Q: What does r²SCAN give for AgCuZnSiSe4 [I-4]?
A: The lowest ω_opt(Γ) (< 0 if imaginary) is 42.75 cm-1.